Task: estimate the SevenNet-l3i5 (machine-learned potential) result for HfVRuNi (P4mm).
Answer: elastic stiffness coefficient c44 33.46 GPa, Poisson's ratio (Voigt–Reuss–Hill average) 0.412, longitudinal wave speed cL in a polycrystal 4.661 km/s, polycrystalline shear wave velocity 1.801 km/s and elastic-constant Debye temperature TD 247.2 K